Simulation summary

MnScO3 (R-3c) | r2SCAN | density of states N(E) averaged over approximately E_F ± 0.2 eV: 0.106 states/eV per atom | spin polarization P close to the Fermi level: 100 % | highest spin magnetic moment among all atomic sites: 3.406 μ_B; vs experimental value: MnScO3 (hexagonal YMnO3 type, P63cm): ordered moment = 4 μB (for Mn, approximate, neutron diffraction)
In3GaSe2S2 (P3m1) | PET-MAD-S 1.6+D3(BJ) (machine-learned potential) | K_0: 32 GPa
Sn2PbBaO6 (P4/mmm) | PBE | length of lattice vector a: 4.159 Å | unit cell dimension c: 8.308 Å | theoretical density: 7.833 g/cm³ | mean nearest-neighbor separation: 2.244 Å
HfZrTi2O8 (P422) | revTPSS (remark: doubtful: it includes the strain energy of another functional's geometry) | formation energy per atom: -3.22 eV/atom
AlInZn2O5 (P63/mmc), (0001) in-plane biaxial strain of -1% | PBEsol (remark: without LO-TO splitting) | highest Γ-point phonon frequency: 709 1/cm
CdCl2-type NiCl2 | LDA (remark: without LO-TO splitting) | highest Γ-point phonon frequency: 281 1/cm
Li4ZrTiSi2O10 (P4mm) | PBEsol | harmonic mean of the directional hole effective masses: 1.524 m_0
Pd2GeSi (Pmn21), ε_[010] = +2%, uniaxial | PBE | density of states N(E) averaged over approximately E_F ± 0.2 eV: 0.258 states/eV per atom | energy difference ΔE with respect to the unstrained lattice: 2.095 meV per atom | tension-positive uniaxial stress: 2.111 GPa
NbSSe, isolated sheet, -1% in-plane biaxial strain | PBE | mean nearest-neighbor separation: 2.517 Å | thickness excluding van der Waals radii: 3.255 Å | shortest bond length from Nb to its first coordination sphere: 2.468 Å | longest center-to-vertex distance in the Nb coordination polyhedron: 2.614 Å
B2 CdSr | PBE+D3(BJ) | density of states N(E) averaged over approximately E_F ± 0.2 eV: 0.695 states/eV per atom | mean Fermi velocity ⟨v_F⟩: 5.763 10⁵ m/s
Al6GaSb7 (I-4m2), (001) in-plane biaxial strain of +1% | PBEsol | strain along the (001) plane normal: -1.009 %
TaK3O8 (I-42m) | PBEsol | formation energy per atom: -1.50 eV/atom